According to r²SCAN+rVV10, trigonal FrK2Br3 (P-3m1) has a Fr-site V_zz of -18.0 ×10²¹ V/m², an electric field gradient asymmetry η at the francium nucleus of 0.00, a K-site V_zz of 0.41 ×10²¹ V/m², an electric field gradient asymmetry η at the potassium nucleus of 0.00, a K quadrupolar coupling magnitude of 0.600 MHz and a highest pure quadrupole resonance frequency of potassium of 0.300 MHz.
At the r²SCAN+U level, triclinic Ti15VO24 (P1) shows an elastic modulus c11 of 275 GPa, an elastic modulus c12 of 137 GPa, an elastic modulus c13 of 154 GPa, an elastic modulus c22 of 314 GPa, an elastic modulus c23 of 152 GPa and an elastic modulus c33 of 276 GPa.
At the r²SCAN+rVV10 level, trigonal TlMgAsI6 (P312) shows an average net Bader charge per Tl atom of 0.61 e, an average net Bader charge per Mg atom of 1.68 e, an average net Bader charge per As atom of 0.67 e and an average net Bader charge per I atom of -0.49 e.
At the r²SCAN+rVV10 shifted to the HSE06 gap level, triclinic C14H15N5O (P-1) shows a n (λ = 589 nm, E at 33° to c) of 1.62, a refractive index n at 25° from [100] (λ = 589 nm) of 1.96 and a principal refractive index at 589 nm (17° from b) of 3.31.
According to r²SCAN+U, trigonal AgMnVCl6 (P-31c) has a volume per atom of 22.9 Å3/atom.
According to r²SCAN+U, BiMnCr2O8 (Cmmm) has an Im ε_inter at ħω = 0.5 eV of 10, an Im ε_inter at ħω = 0.75 eV of 4.7, an Im ε_inter at ħω = 1 eV of 2.8, an Im ε_inter at ħω = 1.25 eV of 1.7, an Im ε_inter at ħω = 1.5 eV of 1.4 and an Im ε_inter at ħω = 2 eV of 3.1.
At the r2SCAN meta-GGA level, MgSn (Pmmn) shows a Mg–Sn nearest-neighbor distance of 3.01 Å.
At the r²SCAN+U level, rhombohedral RbIn2PuBr6 (R3) shows an absolute local spin moment on Pu including SOC of 4.64 μ_B and a net spin moment μ_S from a spin-orbit calculation of 4.86 μB per formula unit.
At the r2SCAN meta-GGA level, cubic Ni5AlSe8 (F-43m) shows a Ni–Se nearest-neighbor distance of 2.35 Å and an Al–Se nearest-neighbor distance of 2.39 Å.
At the r²SCAN+rVV10 level, α-lead tetrafluorostannate (P4/nmm) shows an average net Bader charge per Pb atom of 1.64 e, an average net Bader charge per Sn atom of 1.56 e and an average net Bader charge per F atom of -0.80 e.
According to r²SCAN+rVV10, monoclinic ordered TlBa0.5Ca0.5Cl3 (P2_1/c) has a Ca-site V_zz of 0.42 ×10²¹ V/m², an electric field gradient asymmetry η at the calcium nucleus of 0.59, a Ca quadrupolar coupling magnitude of 0.418 MHz and a highest pure quadrupole resonance frequency of calcium of 0.086 MHz.
At the r²SCAN+rVV10 level, tetragonal ZnIn2Bi (P4/mmm) shows an Im ε_inter at ħω = 0.5 eV of 58, an Im ε_inter at ħω = 0.75 eV of 89, an Im ε_inter at ħω = 1 eV of 102, an Im ε_inter at ħω = 1.25 eV of 77, an Im ε_inter at ħω = 1.5 eV of 45 and an Im ε_inter at ħω = 2 eV of 21.
According to r2SCAN meta-GGA, hexagonal Mg14GaSb (P-6m2) has an Im ε_inter at ħω = 0.5 eV of 162, an Im ε_inter at ħω = 0.75 eV of 114, an Im ε_inter at ħω = 1 eV of 79, an Im ε_inter at ħω = 1.25 eV of 54, an Im ε_inter at ħω = 1.5 eV of 42 and an Im ε_inter at ħω = 2 eV of 19.
According to r2SCAN meta-GGA, tetragonal MoFeNiIr (I-4m2) has an absolute local spin moment on Mo including SOC of 0.28 μ_B, an absolute local spin moment on Fe including SOC of 2.85 μ_B, an absolute local spin moment on Ni including SOC of 0.18 μ_B and a net spin moment μ_S from a spin-orbit calculation of 2.70 μB per formula unit.
At the r2SCAN meta-GGA level, trigonal CsTlTiF6 (P312) shows a volume per atom of 22.3 Å3/atom.
At the r2SCAN meta-GGA level, orthorhombic Zr2IrPt5 (Pbam) shows an Im ε_inter at ħω = 0.5 eV of 25, an Im ε_inter at ħω = 0.75 eV of 21, an Im ε_inter at ħω = 1 eV of 19, an Im ε_inter at ħω = 1.25 eV of 22, an Im ε_inter at ħω = 1.5 eV of 32 and an Im ε_inter at ħω = 2 eV of 25.